According to r2SCAN+D3(BJ), C6H12Se2 [P-1] has an average electron effective mass of 2.63 mₑ.